First-principles data

crystal, space group, theory, result
rhombohedral Y7CoI12, R-3, HSE06 hybrid DFT, calculated direct band gap 0.69 eV; calculated band gap including spin-orbit coupling 0.66 eV; calculated smallest direct gap including spin–orbit coupling (SOC) 0.68 eV
monoclinic Ca3In2NpN6, C2/m, r2SCAN meta-GGA, calculated direct band gap 1.93 eV; calculated band gap including spin-orbit coupling 1.70 eV
PtSe2Br6, P-1, HSE06 hybrid DFT, calculated direct band gap 2.45 eV; calculated band gap including spin-orbit coupling 2.27 eV; calculated smallest direct gap including spin–orbit coupling (SOC) 2.29 eV
Ca2GeI6, P-31m, HSE06 hybrid DFT, calculated direct band gap 3.75 eV; calculated band gap including spin-orbit coupling 3.62 eV; calculated smallest direct gap including spin–orbit coupling (SOC) 3.62 eV
trigonal Na2U(PO4)2, P-3, HSE06 hybrid DFT, calculated direct band gap 3.59 eV
monoclinic ordered Mg0.5Cd0.5S, C2/m, r2SCAN meta-GGA, calculated direct band gap 2.52 eV
monoclinic BaCaFe4O7, Cc, HSE06 hybrid DFT, calculated direct band gap 2.08 eV
monoclinic V3O(PO4)3, P21/m, HSE06 hybrid DFT, calculated direct band gap 1.79 eV
BaSeS, Cmcm, HSE06 hybrid DFT, calculated direct band gap 2.00 eV; calculated band gap including spin-orbit coupling 1.84 eV
rhombohedral nickel carbonate, R-3c, HSE06 hybrid DFT, calculated direct band gap 5.41 eV
monoclinic rubidium dihydrogen phosphite, P21/c, HSE06 hybrid DFT, calculated direct band gap 8.13 eV; calculated band gap including spin-orbit coupling 8.10 eV
orthorhombic BaZn2Si2O7, Cmcm, HSE06 hybrid DFT, calculated direct band gap 5.43 eV; calculated band gap including spin-orbit coupling 5.27 eV
orthorhombic KPbGaTe3, Cmcm, r2SCAN+rVV10, calculated direct band gap 0.66 eV; calculated band gap including spin-orbit coupling 0.13 eV
cubic Ba2BiGaO6, Fm-3m, HSE06 hybrid DFT, calculated direct band gap 0.31 eV; calculated band gap including spin-orbit coupling 0.35 eV; calculated smallest direct gap including spin–orbit coupling (SOC) 0.35 eV
triclinic C20H36N4O10, P-1, HSE06 hybrid DFT, calculated direct band gap 6.10 eV; calculated band gap including spin-orbit coupling 6.03 eV
tetragonal Cr2PaSbO8, I-4m2, HSE06 hybrid DFT, calculated direct band gap 1.67 eV; calculated band gap including spin-orbit coupling 1.53 eV
tetragonal Tl2MnSnTe4, I-42m, r2SCAN+rVV10, calculated direct band gap 0.75 eV; calculated band gap including spin-orbit coupling 0.58 eV
triclinic Ag3Pd3RhO8, P-1, HSE06 hybrid DFT, calculated direct band gap 1.19 eV
rhombohedral rubidium hexafluoroantimonate, R-3, r2SCAN meta-GGA, calculated direct band gap 6.27 eV; calculated band gap including spin-orbit coupling 6.28 eV
IrSbS, P21/c, HSE06 hybrid DFT, calculated direct band gap 1.83 eV; calculated band gap including spin-orbit coupling 1.34 eV; calculated smallest direct gap including spin–orbit coupling (SOC) 1.75 eV
hexagonal Ca2ZnP2, P63/mmc, HSE06 hybrid DFT, calculated direct band gap 1.27 eV; calculated band gap including spin-orbit coupling 1.17 eV
monoclinic K3Al2As3, P21/m, HSE06 hybrid DFT, calculated direct band gap 2.09 eV; calculated band gap including spin-orbit coupling 2.09 eV
monoclinic tin(II) tetrachloroaluminate, C2/c, HSE06 hybrid DFT, calculated direct band gap 5.04 eV; calculated band gap including spin-orbit coupling 4.87 eV; calculated smallest direct gap including spin–orbit coupling (SOC) 4.92 eV
monoclinic Ba2Ag2NpS5, C2/m, HSE06 hybrid DFT, calculated direct band gap 2.06 eV